With SevenNet-l3i5 (machine-learned potential), we obtain for CSTiZn [R3m, rhombohedral] a lowest zone-center optical phonon frequency (negative if imaginary) of 88.37 cm-1.
With r²SCAN, we obtain for HgMgSeTe [R3m, rhombohedral] a lowest zone-center optical phonon frequency (negative if imaginary) of 32.11 cm-1.
With PBE, we obtain for HfC [P3m1] (remark: doubtful) a lowest zone-center optical phonon frequency (negative if imaginary) of -177.2 cm-1.
Calculations on GeSi<sub>2</sub>Sn [Pm, monoclinic] with GFN1-xTB (tight binding) yield a lowest zone-center optical phonon frequency (negative if imaginary) of 39.22 cm-1.
Calculations on GeSi<sub>5</sub> [Imm2, orthorhombic] (at a pressure of 6 GPa) with PBEsol yield a lowest zone-center optical phonon frequency (negative if imaginary) of 102.2 cm-1.
With PBE, we obtain for wurtzite zinc sulfide [P6<sub>3</sub>mc, hexagonal] (+1.5% strain applied along the [1-100] axis) a lowest zone-center optical phonon frequency (negative if imaginary) of 67.36 cm-1, an average high-frequency dielectric constant of 5.851 and a zero-frequency electronic refractive index (directional average) of 2.419. In the lab, unstrained ZnS (cubic, F-43m) shows an electronic permittivity of 5.13. In the lab, unstrained ZnS (phase not stated) shows a refractive index of 2.356 (Ag-activated).
With SevenNet-l3i5 (machine-learned potential), we obtain for strontium calcium ruthenium oxide (Sr<sub>2</sub>CaRu<sub>3</sub>O<sub>9</sub>) [P4/mmm, tetragonal] a lowest zone-center optical phonon frequency (negative if imaginary) of -82.20 cm-1.
With MS2, we obtain for WZ gallium arsenide (+3.6% strain applied along the [0001] axis) a lowest zone-center optical phonon frequency (negative if imaginary) of 59.81 cm-1.
Calculations on Ge3Si [C2/m] with GFN1-xTB (tight binding) yield a lowest zone-center optical phonon frequency (negative if imaginary) of 51.00 cm-1.
With r2SCAN+rVV10, we obtain for cadmium mercury sulfide (CdHgS<sub>2</sub>) [P3m1, trigonal] a lowest zone-center optical phonon frequency (negative if imaginary) of 27.34 cm-1.
Calculations on Be<sub>4</sub>SSe<sub>4</sub>Sn [Imm2, orthorhombic] with PET-MAD-S 1.6 (machine-learned potential) yield a lowest zone-center optical phonon frequency (negative if imaginary) of -25.93 cm-1.
Calculations on Ir<sub>3</sub>Ga intermetallic [Pm-3m, cubic] with AM05 yield a lowest zone-center optical phonon frequency (negative if imaginary) of 87.39 cm-1.
Calculations on hafnium zirconium sulfide (HfZr<sub>3</sub>S<sub>8</sub>) [P-4m2, tetragonal] with PBE yield a lowest zone-center optical phonon frequency (negative if imaginary) of -69.75 cm-1.
With PBE, we obtain for cesium hexafluorobismuthate [R-3, rhombohedral] (biaxial ε<sub>∥</sub> = -0.5%, (0001) plane) a lowest zone-center optical phonon frequency (negative if imaginary) of 48.86 cm-1, an average high-frequency dielectric constant of 2.210, a zero-frequency electronic refractive index (directional average) of 1.486 and a Δn (n<sub>e</sub> − n<sub>o</sub>) of 0.008.
With PBE, we obtain for barium antimonide (BaSb<sub>2</sub>) [Pa-3, cubic] a lowest zone-center optical phonon frequency (negative if imaginary) of -27.16 cm-1.
Calculations on tungsten molybdenum oxide (WMoO<sub>6</sub>) [Amm2, orthorhombic] (biaxial ε<sub>∥</sub> = -2%, (001) plane) with CHGNet 0.3.0 (machine-learned potential) yield a lowest zone-center optical phonon frequency (negative if imaginary) of 56.42 cm-1.
With PBE, we obtain for palladium bismuth arsenide (Pd<sub>2</sub>BiAs) [P-6m2, hexagonal] a lowest zone-center optical phonon frequency (negative if imaginary) of 76.13 cm-1.
Calculations on Hf<sub>3</sub>Sn intermetallic [Fm-3m, cubic] with PW91 yield a lowest zone-center optical phonon frequency (negative if imaginary) of 81.66 cm-1.
With PBE, we obtain for LuGa<sub>3</sub> intermetallic [Pm-3m, cubic] a lowest zone-center optical phonon frequency (negative if imaginary) of 92.00 cm-1.
With MACE-MPA-0 (machine-learned potential), we obtain for yttrium lutetium oxide (Y<sub>3</sub>LuO<sub>6</sub>) [R3, rhombohedral] a lowest zone-center optical phonon frequency (negative if imaginary) of 129.4 cm-1.
Calculations on HfNbO4 [I41/a] with SevenNet-0 (machine-learned potential) yield a lowest zone-center optical phonon frequency (negative if imaginary) of 41.09 cm-1.
With LDA, we obtain for In<sub>4</sub>S<sub>5</sub>Se [C2, monoclinic] (+1% strain applied along the [100] axis) a lowest zone-center optical phonon frequency (negative if imaginary) of 59.16 cm-1.
With SevenNet-0 (machine-learned potential), we obtain for magnesium cadmium oxide (Mg<sub>3</sub>Cd<sub>5</sub>O<sub>8</sub>) [Pm, monoclinic] a lowest zone-center optical phonon frequency (negative if imaginary) of 42.12 cm-1.
With MACE-MPA-0 (machine-learned potential), we obtain for Ni<sub>3</sub>Cd<sub>2</sub>Ga intermetallic [P4/mmm, tetragonal] a lowest zone-center optical phonon frequency (negative if imaginary) of 79.21 cm-1.